Q: What does HSE06 give for Co$_{2}$CuAl$_{3}$ in P4/mmm, no. 123 ((100) in-plane biaxial strain of +1.5%, no out-of-plane cell relaxation)?
A: The density of states N(E) averaged over approximately E$_{F}$ ± 0.2 eV is 0.261 states/eV per atom, the strain energy E$_{s}$ is 5.769 meV atom⁻¹ and the avg. in-plane stress (+ = tension) is 5.213 GPa.

Task: estimate the HSE06 result for Na$_{2}$InGaSe$_{4}$ in I-4, no. 82.
Answer: computed minimum direct band gap 2.619 eV and hole effective mass m$_{h}$* harmonically averaged over directions 0.559 m₀

Q: What does SevenNet-l3i5 (machine-learned potential) give for ScSb$_{2}$O$_{4}$Cl in P4/mmm, no. 123 (remark: without LO-TO splitting)?
A: The maximum zone-center phonon frequency (no LO-TO splitting) is 536 cm⁻¹.

Q: What does HSE06 give for Sr$_{2}$SnPtO$_{6}$ in Fm-3m, no. 225?
A: The strong-absorption edge at α = 10 × 10⁴ cm⁻¹ is 3.956 eV, the R(589 nm) is 14.34 %, the refractive index n (λ = 589 nm) is 2.219, the imaginary refractive index (589 nm) is 0.002, the refractive index n (λ = 193 nm) is 2.383 and the imaginary refractive index (193 nm) is 1.147.